## gas-phase reaction Be(OMe)2 → Be(OMe) + OMe
r2SCAN-D4//PBE0-D3(BJ) results
remark: not checked against measurements
bond dissociation enthalpy at 298 K: 472.5 kJ/mol

## one Sb atom on free-standing monolayer h-BN with a 21.8° tilt boundary of pentagons and heptagons, with B-B bonds, where it lands from above, in a periodic sheet of 96 atoms
HSE06+rVV10 on r2SCAN+rVV10 geometries results
remark: the cell has a second, opposite boundary
highest occupied molecular orbital (HOMO) energy with respect to the vacuum on the atom's side of the sheet: -5.34 eV
LUMO level, with the atom-side vacuum level as zero: -3.10 eV

## Ge (Fd-3m) doped with 1.56 at.% substitutional In (6.8×10²⁰ cm⁻³), neutral dopants arranged periodically, fixed undoped r2SCAN cell, without spin-orbit interaction, Ec evaluated at L
TASK on r2SCAN geometries results
remark: the same calculation in HSE06 missed its lab check
Burstein–Moss shift ΔEBM (undoped host, rigid bands, same hole concentration): 0.671 eV
m_opt (pristine host, rigid-band model, equal hole density): 0.267 m0
unscreened plasma frequency ħω_p (rigid-band model of the undoped host, same hole density): 1.88 eV

## a free-standing (10-10) film of 12 cation layers cut from α (corundum, R-3c) Al2O3, indexed on a 4.8 × 4.8 × 13.0 Å cell, with 3 × (O replaced by NH) on each face per 62 Å² cell
PBEsol on r2SCAN+rVV10 geometries results
remark: not checked against measurements; sensitive to the arrangement of H
magnitude of the vacuum potential step across the slab: 0.00 eV

## cleavage of the Ge–H bond in the germanium cluster model GeH(GeH3)2–H by NH3 in aqueous solution, extra explicit H2O: 3, etchant: 1 mol/L, pathway: direct, no adduct
ωB97M-V/C-PCM//B3LYP-D4 results
remark: this method missed its lab check; the change with temperature is unreliable; ωB97M-V's barriers for Ge and SiGe are far above those from measured etch rates
log10 of the reaction rate per bond in 1/s from the Eyring equation at 80 °C with 1 M etchant: -17.2

## OH on Al-terminated theta-CuAl2(001), periodic surface cell of 1.46 square nanometres
optB88-vdW//rev-vdW-DF2 results
remark: not checked against measurements
mean formation energy per adsorbate at 0.7 per nm², against H2O(g) and H2(g): -1.57 eV

## pyridine adsorbed on α-cristobalite SiO2(101) with 4.9 single silanols per nm², molecular adsorbate, areal density 0.61 nm⁻²
r2SCAN+rVV10 results
remark: this method missed its lab check
adsorption energy E_ads (negative = exothermic): -0.88 eV

## Σ15 (5-12)[11-2] symmetric tilt grain boundary in fcc Rh
LAK + Landauer transport results
remark: the same calculation in r2SCAN missed its lab check
area-specific resistance: 0.325 fΩ m²
1 − T̄ (T̄ = mean electron transmission probability): 43.6 %
areal Landauer conductance: 1.343 ×10¹⁵ S/m²

## SiH3(NiPr2) adsorbed on bare TiN(100), coverage 0.86 per nm², intact
r2SCAN+rVV10 results
min. d(H–Ti), adsorbate H to surface Ti: 1.95 Å
min. d(Si–N), adsorbate Si to surface N: 1.76 Å
largest adsorption-induced change in Si-H bond length: 0.143 Å
largest adsorption-induced change in Si-N bond length: 0.053 Å
largest adsorption-induced change in C-N bond length: 0.025 Å

## monoclinic HfO2 (space group P21/c, No. 14), point defect Te_O, O sublattice position coordinated by 3 Hf atoms, mean separation 2.08 Å, total spin magnetization 1 μB (charge state +3), 0 μB (charge state +2), metastable state of the +3 defect
DFT-r2SCAN results
remark: it has rearranged away from the named sites; one charge is never the lowest (negative U); such values missed their lab check
emission FWHM at 0 K for electron capture in charge state +3: 0.50 eV

## amorphous In-Ga-Zn oxide (In:Ga:Zn = 2:1:2), Zn atom (neighbours O at 1.88, 1.93 and 1.94 Å; nearest metal In at 3.00 Å; 2.14 Å from the defect) at an O vacancy (charge +1; the missing O was bonded to 3 In and 1 Zn; nearest metals In at 2.0 Å, Zn at 2.1 Å, In at 2.2 Å, In at 2.6 Å and Zn at 3.6 Å)
DFT-r2SCAN results
remark: not checked against measurements; a learned potential made the glass; the isotropic part lacks core polarization; this form is never the stable one in HSE06
A_iso(⁶⁷Zn): 14.3 MHz
smallest-magnitude principal value of the ⁶⁷Zn hyperfine tensor: 10.9 MHz
intermediate-magnitude principal value of the ⁶⁷Zn hyperfine tensor: 12.8 MHz
principal ⁶⁷Zn hyperfine coupling constant of largest magnitude: 19.3 MHz

## amorphous indium gallium zinc oxide with an atomic ratio of In:Ga:Zn = 1:3:2, O atom (bonded to 1 In, 2 Ga and 1 Zn; to 2 Ga and 1 Zn without the defect; 2.41 Å from the defect) at an O vacancy holding one H (charge -1; as H on metal; the missing O was bonded to 2 In, 1 Ga and 1 Zn; nearest metals In at 2.0 Å, In at 2.2 Å, Ga at 2.2 Å, Zn at 2.3 Å and Ga at 3.5 Å)
LAK on r2SCAN geometries results
remark: such values missed their lab check; a learned potential made the glass; metals trap two of the electrons, and in HSE06 such forms are almost never as stable as charge +1
oxygen-17 quadrupolar coupling C_Q: -2.97 MHz

## clean Si(100)-p(2×2) with buckled dimers, surface Si atom (bonded to 3 Si, and to Cl of the adsorbate; 0.3 Å below the adsorbate-free surface's top heavy atom; one of 2 alike) beside reacted WOCl4 (split into Cl2OW (on Si) and 2 × Cl (on Si)), adsorbed at a surface density of 0.85 × 10¹⁴ per cm²
PBEsol ΔSCF on r2SCAN+rVV10 geometries results
remark: its lab check passed, but had no case like this; other products may be lower
Si 2p3/2 core-level binding energy (CLBE, from the surface's pre-adsorption vacuum level, aligned to one measured peak): 105.14 eV
Si 2p3/2 relative binding energy (substrate line set to zero): 0.80 eV

## SiH(OH)2–OSiH3 molecule in water, initial state, bond at the dash not yet attacked
B3LYP-D4/C-PCM results
Si–O distance to the leaving group: 1.625 Å

## gas-phase reaction Zn(C2H5)(dmap) → Zn(C2H5)(CH3) + CH3N(CH3)CH2CHO, dmap: 1-dimethylamino-2-propoxide
PBE0-D3(BJ) results
remark: the same calculation in ωB97M-V missed its lab check on main-group barriers
activation enthalpy of an individual reaction step at 298 K: 195.6 kJ/mol
entropy of activation at 298 K and 1 bar for a single step: 5 J/(mol K)

## solid Co(C15H26P)(CO) (C15H26P has SMILES CCP(CC)CC[c-]1c(C)c(C)c(C)c1C), crystalline molecular solid of P212121 symmetry, 4 formula units per primitive unit cell
rev-vdW-DF2 results
crystal density: 1.363 g/cm3
shortest lattice parameter: 7.015 Å
second-smallest lattice parameter, median(a, b, c): 13.892 Å
largest lattice constant: 16.211 Å

## Mn substituting for one Ir atom 4.6 Å beneath the stepped Ir(211) surface
rev-vdW-DF2 results
height of the manganese atom over the uppermost atoms of the pristine surface: -4.60 Å
shift of Mn from its lattice site: 0.01 Å
closest manganese–iridium contact distance: 2.68 Å
net charge on manganese (Bader partitioning): 0.77 e
change in the slab's magnetic moment: 1.4 μB
maximum host-atom displacement Δr_max: 0.05 Å

## amorphous ternary oxide containing indium and gallium in a mole ratio of 3 to 1, In atom (neighbours O at 2.05, 2.06, 2.28, 2.34 and 2.55 Å; H at 1.88 Å; nearest metal In at 3.19 Å; 1.8 Å from the defect) at an O vacancy holding two H (charge +2; as one H on metal and a hydroxyl; the missing O was bonded to 3 In; nearest metals In at 1.8 Å, In at 2.2 Å, In at 2.3 Å, In at 3.7 Å and In at 3.7 Å)
HSE06 on r2SCAN geometries results
remark: such values missed their lab check, which had only other elements; a learned potential made the glass
quadrupole coupling constant C_Q of ¹¹⁵In: -330 MHz
η (EFG): 0.82

## the Σ3 (112)[1-10] symmetric tilt grain boundary in CsCl-type NiAl
DFT-r2SCAN results
nearest-neighbour Al–Al spacing (minimum): 2.61 Å
d_min(Al-Ni): 2.43 Å
nearest-neighbour Ni–Ni spacing (minimum): 2.52 Å

## bare rutile SnO2(110), ordered monolayer of the phosphonic acid C18H39O3P (R-PO(OH)2 → RPO3H* + H*, R = octadecyl, H* on a surface anion), 2.33 molecules/nm², 1 per cell
r2SCAN+rVV10 on rev-vdW-DF2 geometries results
remark: not checked against measurements; sensitive to the slab's thickness; protons moved, so the layer isn't quite the equation's product
per-molecule reaction energy ΔEr (from the uncoated surface and gaseous reactant, ΔEr < 0 favorable): -5.65 eV

## aqueous C3H2O4²⁻, singlet; ligand, in any protonation state: malonate
ωB97M-V/SMD//B3LYP-D4 with no outer waters results
E(HOMO): -9.178 eV
orbital energy of the possibly diffuse LUMO: 1.145 eV
ΔE_solv (continuum model): -908.0 kJ/mol
μ (center-of-mass origin): 4.65 D

## singly coordinated O bonded to one Si near the a-SiO2/monolayer MoS2 interface, 0.5 Å into the a-SiO2 from interface 1
r2SCAN+rVV10 results
remark: one site in one model; shallow levels aren't counted; includes a wider rearrangement of the stack
stable charge q (EF at the ML MoS2 VBM): 1 e
most stable charge state for EF at the CBM of single-layer MoS2: -1 e

## bare Ru(0001) slab, C atom (bonded to 2 O and C) of intact adsorbed tBuCOOH, adsorbed at a surface density of 0.99 × 10¹⁴ per cm²
RPBE ΔSCF on r2SCAN+rVV10 geometries results
remark: not checked against measurements
core-level C 1s binding-energy shift (relative to C bonded to 2 O and C in gaseous tBuCOOH, after adding the adsorbate-free surface's work function): -2.26 eV

## gas-phase dissociative ionization e⁻ + Mo(NMe2)3 → Mo(NMe2)2 + NMe2⁺ + 2 e⁻
r2SCAN-D4//ωB97X-D3(BJ) results
remark: not checked against measurements; a ground state's spin is unsure; the ion is taken intact, though it has a lower isomer
thermochemical threshold at 0 K: 11.57 eV